DFT results

a-InGaZnO<sub>4</sub> at a low density of 5.53 g/cm³, O atom (bonded to 2 In and 2 Zn at 2.00 to 2.21 Å), defect-free, quenched sample 6 by LAK on r²SCAN geometries (remark: such values missed their lab check; a learned potential made the glass) => quadrupole coupling C_Q of ¹⁷O 2.20 MHz